Formula	Symmetry	System	Theory	Remark	Result
MnS2O6F2	P-3	neutral S vacancy, 33-atom cell	PBEsol+SOC	doubtful	total magnetization of the cell 8.996 μB; maximum local spin moment 3.145 μB; magnitude of the largest atomic orbital magnetic moment 0.017 μB
intermetallic Ti3Mo2	-	(0001) thin film, roughly 9 Å in thickness, a {111} face of the cubic parent, outermost titanium substituted with manganese	HSE06	-	electron work function 4.67 eV
intermetallic Ni2CuAl4	R3m	-	GGA-PBEsol	-	lowest optical-branch frequency at the BZ center (negative for an imaginary mode) 62.95 cm^-1
lanthanum platinum germanide La3Pt4Ge2	C2/m	(010) slab, 6.5-Å-thick slab	r²SCAN	-	electron work function 3.61 eV